Computed values

We ran DFT-PBE on Li substituting for Rh in IrRhAl4 (space group I4/mmm) (1 in 4) and found that its density of electronic states g(E) within roughly 0.4 eV on either side of the Fermi level is 0.393 states/eV per atom.
When neutral Ag on the Zn site (AgZn) in rhombohedral Li6AgZn (space group #166) (32-atom cell) is calculated with DFT-PBEsol, the density of electronic states g(E) within roughly 0.4 eV on either side of the Fermi level is 0.407 states/eV per atom.